With AM05, we obtain for FeOs3In12 in Amm2 (remark: doubtful: the gap is so narrow that the bands may be inverted) a hole mass (harmonic mean over directions) of 0.557 m_e.
Calculations on KNa₂P in No. 225 with LDA (VWN) yield a hole mass (harmonic mean over directions) of 0.266 m_e.
With DFT-r2SCAN, we obtain for CaMgS₂O₈ in No. 164 (remark: doubtful) a hole mass (harmonic mean over directions) of 2.603 m_e.
Calculations on a two-dimensional structure of NiRe₂O₈ in No. 164 (1-layer) with vdW-DF2 yield a hole mass (harmonic mean over directions) of 2.496 m_e and a largest spin moment on one atom of 1.620 μB.
Calculations on Li₃AlGa₂S₆ in No. 8 with DFT-PBEsol (remark: doubtful) yield a hole mass (harmonic mean over directions) of 0.588 m_e.
With DFT (LDA), we obtain for a two-dimensional structure of CaSn₂Br₆ in No. 12 (2L) (remark: doubtful) a hole mass (harmonic mean over directions) of 1.901 m_e.
Calculations on a sheet of Hf2SSe3 in Pmn21 (3 layers) with GLLB-SC yield a hole mass (harmonic mean over directions) of 0.227 m_e.
Calculations on Sr₂SeH₂ in No. 12 with DFT-PBEsol (remark: doubtful: it relaxed to a cell whose proportions differ from the given one's by over 8%) yield a hole mass (harmonic mean over directions) of 0.892 m_e.
With DFT (LDA), we obtain for LiHfZrN₃ in No. 12 a hole mass (harmonic mean over directions) of 0.750 m_e.
Calculations on Mg6SeS5 in Pm with AM05 yield a hole mass (harmonic mean over directions) of 0.838 m_e.
With DFT-PBEsol, we obtain for PbBiSbO₆ in No. 149 a hole mass (harmonic mean over directions) of 0.663 m_e, a shear modulus (Hill average) of 39.54 GPa, a Young's modulus (Hill average) of 103.8 GPa, a highest zone-centre vibration of the computed cell of 611.3 cm⁻¹, an energy of mixing from PbSb2O6 and PbBi2O6 in the P-31m structure of 5.151 meV/atom and a Poisson's ratio (Hill average) of 0.313.
Calculations on a two-dimensional structure of ordered In₀.₇₅Ga₀.₂₅Te₀.₂₅Se₀.₇₅ in No. 6 (2L) with MVS yield a hole mass (harmonic mean over directions) of 5.008 m_e.
Calculations on a two-dimensional structure of ScOBr in No. 59 (2L) with r²SCAN+D3(BJ)-ATM yield a hole mass (harmonic mean over directions) of 1.137 m_e.
With DFT-HSE06, we obtain for Rb₂GeClI₃ in No. 71 a hole mass (harmonic mean over directions) of 0.167 m_e.
With MVS, we obtain for CsTlO2 in R-3m (remark: doubtful) a hole mass (harmonic mean over directions) of 1.218 m_e.
With DFT-r2SCAN, we obtain for Ag₂SnTe₃ in No. 36 (remark: doubtful: the gap is so narrow that the bands may be inverted) a hole mass (harmonic mean over directions) of 1.024 m_e.
With BEEF-vdW, we obtain for TlO3Cl in R3m (remark: doubtful: it relaxed to a cell whose proportions differ from the given one's by over 8%) a hole mass (harmonic mean over directions) of 7.460 m_e.
Calculations on Cu₂HfS₃ in No. 11 with DFT-r2SCAN yield a hole mass (harmonic mean over directions) of 0.567 m_e.
Calculations on Cd₆S₅Se in No. 21 with DFT-r2SCAN yield a hole mass (harmonic mean over directions) of 0.331 m_e, a shear modulus (Hill average) of 16.72 GPa, a Young's modulus (Hill average) of 45.83 GPa, a Poisson's ratio (Hill average) of 0.370, a longitudinal speed of sound in a polycrystal of 4.080 km/s and a transverse speed of sound in a polycrystal of 1.852 km/s.
Calculations on RhPoBr in No. 12 with BEEF-vdW yield a hole mass (harmonic mean over directions) of 1.050 m_e, a shear modulus (Hill average) of 10.38 GPa, a Young's modulus (Hill average) of 25.93 GPa and a Poisson's ratio (Hill average) of 0.250.
Calculations on ordered Hf₀.₂₅Zr₀.₇₅S₂ in No. 166 with rev-vdW-DF2 yield a hole mass (harmonic mean over directions) of 0.746 m_e.
With mTASK, we obtain for CO₂ in No. 5 (remark: doubtful) a hole mass (harmonic mean over directions) of 3.245 m_e.
Calculations on Ga₃AlBAs₅ in No. 8 with PBEsol+D3(BJ) yield a hole mass (harmonic mean over directions) of 0.130 m_e.
With r²SCAN+D3(BJ), we obtain for a two-dimensional structure of SrI₂ in No. 166 (2L) a hole mass (harmonic mean over directions) of 3.155 m_e.